With r2SCAN, we obtain for a (101)-oriented surface of tetragonal WSi2 (I4/mmm, tetragonal) (remark: on (101), nearest to Si, at a higher saddle than the lowest, with the bond at 1.22 Å) a transition-state energy for splitting CO2 in r2SCAN of 0.71 eV.